First-principles data

Crystal & Space group & Case & Theory & Remark & Highest-frequency Γ mode without LO–TO splitting [cm⁻¹] \\
\hline
Rb2MgH4 & I4/mmm & - & DFT-LDA & without LO-TO splitting & 1108 \\
fluorite-type nickel disilicide & - & (110)-plane biaxial strain: -2.25%, cell clamped out of plane & GFN1-xTB (tight binding) & without LO-TO splitting & 241 \\
BaSrMgTe3 & Cmcm & - & DFT (PBEsol) & without LO-TO splitting & 266 \\
In3AlAs2Sb2 & P3m1 & +2% uniaxial strain along [0001] & PET-OMAD-S (machine-learned potential) & without LO-TO splitting & 324 \\
Zn$_{2}$Cd$_{4}$SeTe$_{5}$ & #156 & +3% (0001) biaxial strain & Stillinger-Weber (force field) & without LO-TO splitting & 277 \\
Ba3Ti2SnO9 & P-3m1 & - & PET-OMAD-S (machine-learned potential) & without LO-TO splitting & 724 \\
In3GaP3Sb & R3m & +1.5% uniaxial strain along [1-100] & DFT (PBEsol) & without LO-TO splitting & 344 \\
SrCdBiF & P4/nmm & -1% uniaxial strain along [110] & r2SCAN meta-GGA & without LO-TO splitting & 226 \\